Q: What does EV93 give for TiAuCuIn [F-43m, no. 216]?
A: The density of states within about 0.2 eV of the Fermi level is 0.556 states/eV per atom and the mean Fermi velocity is 3.774 10⁵ m/s.

Task: estimate the optB86b-vdW result for the (11-20) wurtzite manganese monotelluride surface (6.6 Å film) (remark: not the ground state).
Answer: density of states within about 0.2 eV of the Fermi level 0.574 states/eV per atom, spin polarisation near the Fermi level -43.02 % and largest spin moment on one atom 4.270 μB

Q: What does PBEsol give for the (1 0 0) Nb4N5 surface [I4/m, no. 87] (10.2 Å film)?
A: The density of states within about 0.2 eV of the Fermi level is 0.329 states/eV per atom.

Q: What does r2SCAN+SOC give for the (010) surface of Y6C2N [C2/m] (7.1 Å film)?
A: The density of states within about 0.2 eV of the Fermi level is 0.904 states/eV per atom.

Task: estimate the PBEsol result for the (1 0 0) orthorhombic lanthanum ytterbium oxide surface [Pnma, no. 62] (12.0 Å film).
Answer: density of states within about 0.2 eV of the Fermi level 2.523 states/eV per atom

Task: estimate the r²SCAN result for the (11-20) facet of aluminium diboride (AlB2) [P6/mmm, no. 191] (6.0 Å film).
Answer: density of states within about 0.2 eV of the Fermi level 0.226 states/eV per atom

Task: estimate the optB88-vdW result for a sheet of NbWMoSe6 [Cm] (2 layers) (remark: doubtful: the average over energy may be far from the value at the Fermi level itself, and can even change the other way).
Answer: density of states within about 0.2 eV of the Fermi level 0.480 states/eV per atom

Q: What does BEEF-vdW give for the (11-20) V2Fe surface [P-3m1, no. 164] (8.1 Å film)?
A: The density of states within about 0.2 eV of the Fermi level is 1.121 states/eV per atom.

Task: estimate the r²SCAN result for the (10-10) LaRu2NiGa4 surface [R-3m, no. 166] (6.0 Å film).
Answer: density of states within about 0.2 eV of the Fermi level 0.610 states/eV per atom

Task: estimate the r²SCAN result for the (10-10) Ru3PtGa4 surface [R-3m, no. 166] (4.9 Å film).
Answer: density of states within about 0.2 eV of the Fermi level 0.860 states/eV per atom

Q: What does optB88-vdW give for the (10-10) surface of MnIr3Al2 [P-3m1] (11.0 Å film)?
A: The density of states within about 0.2 eV of the Fermi level is 0.559 states/eV per atom, the spin polarisation near the Fermi level is 18.21 % and the largest spin moment on one atom is 3.349 μB.

Task: estimate the r²SCAN result for PdAuSn [I4mm].
Answer: density of states within about 0.2 eV of the Fermi level 0.352 states/eV per atom and mean Fermi velocity 9.641 10⁵ m/s

Task: estimate the r2SCAN+SOC result for SrSc4Zn5 [P4/mmm, no. 123].
Answer: density of states within about 0.2 eV of the Fermi level 0.704 states/eV per atom

Q: What does PBEsol give for a film with its surfaces parallel to the (110) planes of ordered PdIn0.5Al0.5 (about 9 Å thick, with Zn for the outermost Al) (remark: doubtful)?
A: The density of states within about 0.2 eV of the Fermi level is 0.410 states/eV per atom.

Q: What does PBEsol give for the (0 0 1) Nb4CrN5 surface [I4/m, no. 87] (4.3 Å film)?
A: The density of states within about 0.2 eV of the Fermi level is 0.369 states/eV per atom, the spin polarisation near the Fermi level is -17.24 % and the largest spin moment on one atom is 2.356 μB.

Task: estimate the HISS result for a film with its surfaces parallel to the (001) planes of HfTi2Sb (about 8 Å thick (on the ordered crystal's own axes), with Ta for the outermost Ti).
Answer: density of states within about 0.2 eV of the Fermi level 0.594 states/eV per atom

Q: What does optB86b-vdW give for La2Pd6Sn [P-3m1, no. 164]?
A: The density of states within about 0.2 eV of the Fermi level is 0.573 states/eV per atom.

Q: What does TASK give for Ca2La3Ir2 [C2/m, no. 12]?
A: The density of states within about 0.2 eV of the Fermi level is 0.683 states/eV per atom.

Q: What does LDA give for the (110) surface of Mg2NbPd3 [P4/mmm] (6.2 Å film)?
A: The density of states within about 0.2 eV of the Fermi level is 0.578 states/eV per atom.

Q: What does BEEF-vdW give for the (010) surface of PtNi2Cu3 [Cm] (7.8 Å film)?
A: The density of states within about 0.2 eV of the Fermi level is 0.932 states/eV per atom, the spin polarisation near the Fermi level is -50.49 % and the largest spin moment on one atom is 0.652 μB.

Task: estimate the BEEF-vdW result for the (1 1 0) Rh5Cu surface [C2/m, no. 12] (13.6 Å film).
Answer: density of states within about 0.2 eV of the Fermi level 1.721 states/eV per atom

Q: What does HSE06 give for Ta3Mo3C4 [P4mm]?
A: The density of states within about 0.2 eV of the Fermi level is 0.429 states/eV per atom.

Q: What does PBEsol give for the (1 1 0) FeCo2Ni surface [P4mm, no. 99] (7.0 Å film)?
A: The density of states within about 0.2 eV of the Fermi level is 1.117 states/eV per atom, the spin polarisation near the Fermi level is -65.59 % and the largest spin moment on one atom is 2.947 μB.

Q: What does WC give for CrIrGa2 [Fm-3m]?
A: The density of states within about 0.2 eV of the Fermi level is 0.444 states/eV per atom, the mean Fermi velocity is 3.485 10⁵ m/s, the spin polarisation near the Fermi level is -7.81 % and the largest spin moment on one atom is 2.622 μB.

Q: What does HSE06 give for the (0 0 1) Mg2La2Sb2N surface [I4/mmm, no. 139] (8.0 Å film)?
A: The density of states within about 0.2 eV of the Fermi level is 0.294 states/eV per atom.

Q: What does r2SCAN+rVV10+SOC give for a 2D slab of WSnS4 [Pmmn, no. 59] (3 layers)?
A: The density of states within about 0.2 eV of the Fermi level is 0.254 states/eV per atom.

Q: What does HSE06 give for the (1 1 0) ordered Hf0.5Ti1.5CN surface [P4mm, no. 99] (6.5 Å film)?
A: The density of states within about 0.2 eV of the Fermi level is 0.225 states/eV per atom.

Task: estimate the PBEsol result for the (0 1 0) Sr3Cu2Ge3 surface [Cmcm, no. 63] (11.4 Å film).
Answer: density of states within about 0.2 eV of the Fermi level 0.731 states/eV per atom

Q: What does TM give for HfTa2Se6 [C2/m]?
A: The density of states within about 0.2 eV of the Fermi level is 0.499 states/eV per atom.

Task: estimate the r²SCAN result for the (0 0 1) Cu2Al surface [Cmcm, no. 63] (8.5 Å film).
Answer: density of states within about 0.2 eV of the Fermi level 0.358 states/eV per atom

Q: What does BEEF-vdW give for the (110) surface of AuSn4 [I41/a] (8.8 Å film)?
A: The density of states within about 0.2 eV of the Fermi level is 0.452 states/eV per atom.

Task: estimate the PBEsol result for the (101) surface of V5Pt4Ni [P4/mmm] (10.5 Å film).
Answer: density of states within about 0.2 eV of the Fermi level 1.287 states/eV per atom